Relaxed structures from a DFT study of Al(CH3)2Cl adsorbed on Al/Sc-terminated Al3Sc(111) precovered with 8.6 CH3 per nm²

They can include metastable forms and reference structures, such as a clean host or a free molecule. Learned potentials proposed many of the starting structures, and made any amorphous part.

A slab (Al49C12ClH36Sc16), relaxed in rev-vdW-DF2 with the first 32 atoms held:
114
Lattice="11.5808 0 0 -5.7904 10.0292 0 0 0 27.5" pbc="T T F"
Sc 0 0 6
Al 2.895 0 6
Sc 5.79 0 6
Al 8.686 0 6
Al -1.448 2.507 6
Al 1.448 2.507 6
Al 4.343 2.507 6
Al 7.238 2.507 6
Sc -2.895 5.015 6
Al 0 5.015 6
Sc 2.895 5.015 6
Al 5.79 5.015 6
Al -4.343 7.522 6
Al -1.448 7.522 6
Al 1.448 7.522 6
Al 4.343 7.522 6
Al 1.448 0.836 8.364
Al 4.343 0.836 8.364
Al 7.238 0.836 8.364
Al 10.133 0.836 8.364
Sc 0 3.343 8.364
Al 2.895 3.343 8.364
Sc 5.79 3.343 8.364
Al 8.686 3.343 8.364
Al -1.448 5.85 8.364
Al 1.448 5.85 8.364
Al 4.343 5.85 8.364
Al 7.238 5.85 8.364
Sc -2.895 8.358 8.364
Al 0 8.358 8.364
Sc 2.895 8.358 8.364
Al 5.79 8.358 8.364
Al 1.409 9.214 10.637
Al -0.015 1.646 10.73
Sc 2.855 1.717 10.693
Al 5.775 1.654 10.745
Al -1.473 4.182 10.747
Al 7.226 4.188 10.733
Al -2.871 6.675 10.701
Sc -0.014 6.71 10.741
Al 2.935 6.66 10.731
Al -1.468 9.202 10.715
Sc 8.666 1.668 10.797
Al 1.428 4.226 10.756
Al 4.316 4.172 10.762
Sc 5.823 6.689 10.803
Al -4.371 9.201 10.759
Al 4.333 9.207 10.784
Al 1.54 7.645 12.83
Al 2.958 0.012 12.869
Al 1.306 2.453 13.044
Al 7.096 2.359 13.07
Al 4.255 2.524 13.107
Al -1.478 2.648 13.062
Al 5.911 4.941 13.054
Sc 8.683 5.009 13.124
Al 0.065 5.09 13.12
Al 4.303 7.424 13.1
Al 2.958 9.948 13.132
Sc -0.038 9.966 13.115
Sc 11.561 0.004 13.228
Sc 2.89 5.003 13.208
Al -1.457 7.527 13.234
Al -4.227 7.656 13.172
C 6.707 1.494 14.967
C 3.827 3.252 15.022
C -1.938 3.53 14.957
C 6.843 5.01 14.954
C 0.856 5.283 15.031
C 3.878 6.798 15.047
C 9.55 0.046 15.06
C 1.098 1.634 15.057
C -4.561 8.35 15.095
C -0.808 8.421 15.053
H 6.657 0.406 15.176
H -1.861 4.619 15.172
H 7.769 5.568 15.208
H 2.94 3.83 15.33
H 1.901 5.444 15.337
H -1.012 9.49 15.267
H 1.969 1.04 15.373
H 0.159 1.184 15.417
H 3.87 5.751 15.393
H 0.342 6.18 15.407
H -5.21 9.191 15.39
H 4.65 9.524 15.401
H 9.577 1.038 15.529
H 7.618 1.767 15.516
H 5.866 1.947 15.507
H 3.674 2.284 15.525
H 1.147 2.646 15.487
H -1.04 3.134 15.455
H 8.786 3.151 15.528
H 4.696 3.712 15.511
H 6.888 4.047 15.48
H 6.065 5.602 15.458
H 2.992 7.295 15.465
H 0.168 8.161 15.49
H -3.569 8.636 15.477
H 0.503 4.447 15.649
H 4.75 7.225 15.567
H 2.946 9.519 15.558
H 6.663 7.513 15.713
H -1.565 7.923 15.684
Cl 3.451 0.52 17.687
H 2.302 3.903 17.726
Al 1.495 1.434 17.774
H 5.923 9.253 17.758
H 10.617 0.622 17.923
H 0.54 3.837 18.006
C 0.022 0.222 18.207
C 1.498 3.339 18.223
H 0.006 0.08 19.302
H 1.668 3.434 19.31

A slab (Al49C12ClH36Sc16), relaxed in rev-vdW-DF2 with the first 32 atoms held:
114
Lattice="11.5808 0 0 -5.7904 10.0292 0 0 0 27.5" pbc="T T F"
Sc 0 0 6
Al 2.895 0 6
Sc 5.79 0 6
Al 8.686 0 6
Al -1.448 2.507 6
Al 1.448 2.507 6
Al 4.343 2.507 6
Al 7.238 2.507 6
Sc -2.895 5.015 6
Al 0 5.015 6
Sc 2.895 5.015 6
Al 5.79 5.015 6
Al -4.343 7.522 6
Al -1.448 7.522 6
Al 1.448 7.522 6
Al 4.343 7.522 6
Al 1.448 0.836 8.364
Al 4.343 0.836 8.364
Al 7.238 0.836 8.364
Al 10.133 0.836 8.364
Sc 0 3.343 8.364
Al 2.895 3.343 8.364
Sc 5.79 3.343 8.364
Al 8.686 3.343 8.364
Al -1.448 5.85 8.364
Al 1.448 5.85 8.364
Al 4.343 5.85 8.364
Al 7.238 5.85 8.364
Sc -2.895 8.358 8.364
Al 0 8.358 8.364
Sc 2.895 8.358 8.364
Al 5.79 8.358 8.364
Al 0.041 1.636 10.675
Al 5.831 1.639 10.681
Sc 2.931 1.681 10.73
Sc 8.722 1.684 10.728
Al -1.453 4.173 10.738
Al 2.91 6.645 10.738
Al -2.881 6.65 10.736
Al -4.36 9.187 10.736
Al -1.474 9.209 10.744
Al 1.43 9.187 10.734
Al 4.316 9.206 10.741
Al 1.454 4.185 10.765
Al 4.341 4.165 10.753
Al 7.243 4.186 10.763
Sc -0.002 6.697 10.768
Sc 5.788 6.696 10.772
Al 1.331 2.397 12.964
Al 7.123 2.398 12.967
Al -1.576 7.424 13.039
Al 4.216 7.417 13.048
Al 2.947 0.059 13.101
Al 8.735 0.053 13.075
Al -1.389 2.631 13.079
Al 4.394 2.626 13.101
Al 0.111 5.003 13.067
Al 5.905 5.002 13.075
Al -4.385 7.671 13.056
Al 1.407 7.67 13.054
Sc -0.05 10.027 13.124
Sc 5.736 10.026 13.117
Sc 2.889 4.983 13.199
Sc 8.674 4.992 13.191
C 9.727 0.143 14.931
C -4.863 8.52 14.947
C 0.93 8.518 14.948
C 3.931 0.156 14.969
C 3.795 3.237 15.022
C 0.935 5.006 14.985
C 6.729 4.983 15.003
C -1.901 6.657 14.961
C 3.896 6.662 14.979
C 9.626 3.225 15.078
H 4.876 0.7 15.182
H 10.668 0.679 15.176
H -4.869 9.612 15.168
H 0.932 9.612 15.159
H 7.647 4.439 15.273
H 1.855 4.474 15.27
H -2.776 6.057 15.258
H 3.011 6.078 15.275
H 8.954 0.764 15.405
H -1.032 2.716 15.411
H 2.901 2.748 15.438
H 8.726 2.707 15.432
H -1.92 4.262 15.436
H 3.821 4.267 15.405
H 3.171 0.775 15.468
H 4.665 2.769 15.514
H 0.183 4.373 15.476
H 5.959 4.354 15.472
H 6.744 5.939 15.547
H 0.938 5.968 15.516
H -1.032 6.224 15.465
H 4.759 6.215 15.482
H -2.112 7.598 15.488
H 3.703 7.611 15.499
H 0.087 8.083 15.503
H 5.879 8.078 15.5
H -3.949 8.2 15.468
H 1.843 8.194 15.469
H -1.809 9.254 15.543
H 3.966 9.25 15.522
Cl 0.323 1.872 17.52
H 7.508 2.163 17.648
H 8.551 0.718 17.715
Al -1.593 2.886 17.675
H -0.611 5.285 17.784
H -2.388 5.336 17.925
C 8.439 1.752 18.073
C -1.486 4.768 18.205
H 8.292 1.702 19.165
H -1.398 4.828 19.303

A slab (Al49C12ClH36Sc16), relaxed in rev-vdW-DF2 with the first 32 atoms held:
114
Lattice="11.5808 0 0 -5.7904 10.0292 0 0 0 27.5" pbc="T T F"
Sc 0 0 6
Al 2.895 0 6
Sc 5.79 0 6
Al 8.686 0 6
Al -1.448 2.507 6
Al 1.448 2.507 6
Al 4.343 2.507 6
Al 7.238 2.507 6
Sc -2.895 5.015 6
Al 0 5.015 6
Sc 2.895 5.015 6
Al 5.79 5.015 6
Al -4.343 7.522 6
Al -1.448 7.522 6
Al 1.448 7.522 6
Al 4.343 7.522 6
Al 1.448 0.836 8.364
Al 4.343 0.836 8.364
Al 7.238 0.836 8.364
Al 10.133 0.836 8.364
Sc 0 3.343 8.364
Al 2.895 3.343 8.364
Sc 5.79 3.343 8.364
Al 8.686 3.343 8.364
Al -1.448 5.85 8.364
Al 1.448 5.85 8.364
Al 4.343 5.85 8.364
Al 7.238 5.85 8.364
Sc -2.895 8.358 8.364
Al 0 8.358 8.364
Sc 2.895 8.358 8.364
Al 5.79 8.358 8.364
Al 5.808 1.666 10.72
Al -1.491 4.162 10.748
Al 1.438 4.189 10.705
Al 4.327 4.181 10.722
Sc 0.002 6.668 10.735
Al 2.904 6.675 10.675
Sc 5.814 6.687 10.715
Al -4.376 9.191 10.734
Al -1.45 9.21 10.745
Al 1.421 9.183 10.687
Al 0.001 1.633 10.755
Sc 2.893 1.676 10.762
Sc 8.678 1.662 10.806
Al 7.241 4.207 10.764
Al -2.86 6.67 10.758
Al 4.318 9.192 10.774
Al 4.223 7.414 12.939
Al 4.293 2.676 13.022
Al 0.123 4.974 13.041
Al -4.359 7.659 13.041
Al 1.459 7.67 12.982
Al -2.785 9.993 13.046
Sc 5.772 0.038 13.119
Al 1.337 2.409 13.056
Al 7.108 2.446 13.054
Al -1.479 2.633 13.109
Sc 2.867 5.024 13.066
Al 5.858 5.069 13.111
Al -1.441 7.452 13.112
Sc -2.891 5.042 13.221
Al 2.942 9.944 13.161
Sc 5.757 10.006 13.211
C 3.946 0.012 14.945
C 6.745 1.532 14.941
C 3.793 3.517 14.895
C 0.999 1.693 15
C 6.673 5.069 15.04
C 1.18 5.309 14.972
C 6.54 8.254 14.951
C -1.858 3.304 15.064
H 3.768 4.607 15.112
H 2.098 5.934 15.055
C -1.803 6.776 15.064
C 3.681 9.791 15.09
H 6.827 0.447 15.165
H -0.903 9.509 15.2
H 0.095 1.132 15.291
H 7.624 5.536 15.347
H 0.35 5.92 15.345
H 5.591 7.847 15.328
H 7.632 1.944 15.442
H 2.963 3.061 15.448
H 4.707 3.239 15.438
H 8.82 3.842 15.397
H -1.818 5.735 15.42
H 3.329 8.801 15.426
H -4.915 9.267 15.368
H 4.731 9.823 15.415
H 3.974 0.981 15.462
H 1.85 1.225 15.509
H 5.88 1.901 15.505
H 0.812 2.651 15.509
H -0.994 3.8 15.527
H 6.627 4.087 15.527
H 5.916 5.698 15.536
H -0.882 7.201 15.492
H -4.263 7.69 15.484
H -2.599 9.43 15.466
H 9.636 2.327 15.563
H 1.279 4.395 15.57
H -2.611 7.305 15.58
H 8.973 0.516 15.714
H 1.014 8.425 16.414
Cl 3.822 6.271 17.342
C 0.85 7.955 17.399
Al 1.664 6.173 17.474
H -0.231 7.957 17.606
H 1.494 3.671 18.082
H -0.127 4.413 18.058
H 1.336 8.61 18.142
C 0.926 4.58 18.336
H 0.958 4.684 19.433

A slab (Al49C12ClH36Sc16), relaxed in rev-vdW-DF2 with the first 32 atoms held:
114
Lattice="11.5808 0 0 -5.7904 10.0292 0 0 0 27.5" pbc="T T F"
Sc 0 0 6
Al 2.895 0 6
Sc 5.79 0 6
Al 8.686 0 6
Al -1.448 2.507 6
Al 1.448 2.507 6
Al 4.343 2.507 6
Al 7.238 2.507 6
Sc -2.895 5.015 6
Al 0 5.015 6
Sc 2.895 5.015 6
Al 5.79 5.015 6
Al -4.343 7.522 6
Al -1.448 7.522 6
Al 1.448 7.522 6
Al 4.343 7.522 6
Al 1.448 0.836 8.364
Al 4.343 0.836 8.364
Al 7.238 0.836 8.364
Al 10.133 0.836 8.364
Sc 0 3.343 8.364
Al 2.895 3.343 8.364
Sc 5.79 3.343 8.364
Al 8.686 3.343 8.364
Al -1.448 5.85 8.364
Al 1.448 5.85 8.364
Al 4.343 5.85 8.364
Al 7.238 5.85 8.364
Sc -2.895 8.358 8.364
Al 0 8.358 8.364
Sc 2.895 8.358 8.364
Al 5.79 8.358 8.364
Al 0.04 1.636 10.678
Al 5.832 1.637 10.677
Sc 2.932 1.683 10.728
Sc 8.721 1.681 10.729
Al 4.338 4.172 10.742
Al -2.881 6.645 10.738
Al 2.91 6.65 10.736
Al -4.36 9.186 10.735
Al -1.474 9.207 10.741
Al 1.431 9.187 10.734
Al 4.317 9.208 10.743
Al -1.45 4.165 10.752
Al 1.453 4.186 10.762
Al 7.244 4.184 10.767
Sc -0.003 6.697 10.769
Sc 5.79 6.696 10.768
Al 1.329 2.397 12.96
Al 7.123 2.396 12.967
Al -1.576 7.418 13.047
Al 4.216 7.424 13.036
Al 2.947 0.054 13.084
Al 8.74 0.058 13.097
Al -1.396 2.625 13.098
Al 4.403 2.63 13.076
Al 0.11 5.004 13.068
Al 5.901 5.003 13.076
Al -4.383 7.668 13.056
Al 1.405 7.669 13.054
Sc -0.051 10.026 13.114
Sc 5.741 10.026 13.122
Sc 2.882 4.994 13.192
Sc 8.678 4.984 13.2
C 3.948 0.144 14.946
C 3.889 6.656 14.95
C -4.862 8.515 14.948
C 0.931 8.514 14.947
C 9.729 0.154 14.966
C 9.591 3.237 15.021
C 0.927 4.996 14.986
C 6.712 4.993 15.004
C -1.904 6.662 14.977
C 3.811 3.218 15.054
H 4.884 0.703 15.16
H 10.672 0.7 15.181
H -4.866 9.609 15.159
H 0.928 9.608 15.155
H 1.847 4.463 15.269
H 7.63 4.454 15.28
H -2.79 6.076 15.268
H 3.011 6.065 15.259
H 3.171 0.748 15.436
H 2.893 2.693 15.36
H 8.699 2.74 15.43
H -1.974 4.266 15.406
H 3.818 4.252 15.425
H 8.968 0.774 15.461
H 4.706 2.727 15.468
H -1.119 2.774 15.518
H 0.164 4.363 15.463
H 5.946 4.368 15.486
H 0.938 5.949 15.532
H 6.722 5.953 15.539
H -1.043 6.217 15.486
H 4.75 6.221 15.465
H -2.103 7.609 15.495
H 3.681 7.598 15.476
H 0.091 8.074 15.499
H 5.879 8.075 15.503
H -3.948 8.196 15.47
H 1.844 8.193 15.471
H -1.781 9.247 15.527
H 3.988 9.253 15.542
H 1.069 2.287 17.022
H 1.952 0.799 17.46
H 5.412 1.145 17.601
C 1.817 1.863 17.712
H 6.08 2.799 17.684
Al 3.497 2.881 17.706
C 5.277 2.141 18.053
Cl 3.259 4.978 18.133
H 1.371 1.903 18.721
H 5.435 2.026 19.139

A slab (Al49C12ClH36Sc16), relaxed in rev-vdW-DF2 with the first 32 atoms held:
114
Lattice="11.5808 0 0 -5.7904 10.0292 0 0 0 27.5" pbc="T T F"
Sc 0 0 6
Al 2.895 0 6
Sc 5.79 0 6
Al 8.686 0 6
Al -1.448 2.507 6
Al 1.448 2.507 6
Al 4.343 2.507 6
Al 7.238 2.507 6
Sc -2.895 5.015 6
Al 0 5.015 6
Sc 2.895 5.015 6
Al 5.79 5.015 6
Al -4.343 7.522 6
Al -1.448 7.522 6
Al 1.448 7.522 6
Al 4.343 7.522 6
Al 1.448 0.836 8.364
Al 4.343 0.836 8.364
Al 7.238 0.836 8.364
Al 10.133 0.836 8.364
Sc 0 3.343 8.364
Al 2.895 3.343 8.364
Sc 5.79 3.343 8.364
Al 8.686 3.343 8.364
Al -1.448 5.85 8.364
Al 1.448 5.85 8.364
Al 4.343 5.85 8.364
Al 7.238 5.85 8.364
Sc -2.895 8.358 8.364
Al 0 8.358 8.364
Sc 2.895 8.358 8.364
Al 5.79 8.358 8.364
Al 0.016 1.646 10.655
Sc 2.904 1.692 10.664
Al 5.818 1.67 10.739
Al 2.908 6.654 10.743
Al -4.327 9.192 10.733
Al -1.443 9.236 10.689
Al 1.438 9.182 10.721
Al 4.34 9.21 10.717
Sc 8.699 1.679 10.784
Al -1.466 4.179 10.77
Al 1.441 4.2 10.752
Al 4.326 4.171 10.752
Al 7.256 4.223 10.763
Al -2.874 6.678 10.758
Sc -0.016 6.708 10.793
Sc 5.787 6.691 10.786
Al 1.33 2.394 12.918
Al 2.989 0.029 12.976
Al 3.037 9.986 13.033
Sc 5.809 0.004 13.115
Sc 11.573 0.002 13.067
Al 7.141 2.419 13.055
Al 4.263 2.536 13.093
Al -1.417 2.633 13.128
Al 0.112 4.993 13.077
Al 5.888 4.956 13.1
Al 4.224 7.418 13.064
Al -1.593 7.536 13.118
Al -4.383 7.677 13.064
Al 1.417 7.652 13.056
Sc -2.894 5.044 13.241
Sc 2.875 4.966 13.196
C 9.791 0.092 14.912
C 6.605 1.559 14.931
C 3.643 3.034 15.008
C 0.963 4.86 14.997
C 3.89 6.717 15.006
C 0.855 8.4 14.952
C -4.759 8.675 15.001
H -4.634 9.781 15.048
H 10.773 0.574 15.111
C 9.643 3.304 15.053
C 6.641 5.092 15.055
C -1.951 6.805 15.054
H 5.619 1.093 15.15
H -0.073 8.952 15.21
H 2.94 2.243 15.321
H 3.804 5.651 15.28
H 9.118 0.785 15.432
H 1.091 3.832 15.365
H 3.191 3.972 15.363
H -1.966 4.361 15.37
H 7.553 4.574 15.394
H 1.782 5.477 15.399
H -2.875 6.312 15.392
H 0.69 7.431 15.445
H -3.826 8.235 15.379
H 7.353 0.983 15.488
H 6.52 2.525 15.451
H 8.797 2.801 15.539
H -1.024 2.932 15.547
H 0.089 5.246 15.536
H 6.64 6.086 15.521
H 4.821 6.986 15.522
H 3.073 7.244 15.517
H -2.019 7.819 15.485
H 1.673 8.894 15.496
H 3.987 9.183 15.482
H 4.54 2.921 15.633
H 5.835 4.527 15.554
H -1.125 6.341 15.603
H 5.962 8.341 15.596
H 0.69 1.696 16.813
Cl -2.067 9.921 17.14
Al -4.154 9.409 17.448
H 11.006 0.738 17.63
C 0.502 0.967 17.619
H -3.804 6.886 17.866
H 6.074 7.324 18.155
C 7.115 7.665 18.277
H 0.741 1.479 18.566
H -4.267 7.716 19.36
